Simulation summary

RPBE predicts that Co$_{3}$NiCu$_{2}$ in Cm, #8 (+2% uniaxial strain along [010], other dimensions held) has a net magnetic moment of 0.95 μB per atom.
PBE gives TiMo2CrB4 in Amm2 a net magnetic moment of 0.06 μB per atom.
PBE+U predicts that Li$_{16}$EuAl$_{12}$ in I$\bar{4}$3m, #217 has a net magnetic moment of 0.25 μB per atom.
RPBE gives PdFePt$_{3}$Ni$_{3}$ in P$\bar{4}$m2, #115 a net magnetic moment of 0.81 μB per atom.
LDA predicts that cobalt monoaluminide in Cm, #8 (+2% biaxial strain in the (010) plane) has a net magnetic moment of 0.08 μB per atom.
LDA predicts that FePtPdNi in Pmmm (+1% uniaxial strain along [010]) has a net magnetic moment of 1.15 μB per atom.
vdW-DF-cx predicts that CrNiC2O6 in R-3 has a net magnetic moment of 0.20 μB per atom.
r²SCAN predicts that Li$_{2}$NiCr$_{3}$O$_{8}$ in R$\bar{3}$m, #166 has a net magnetic moment of 0.57 μB per atom.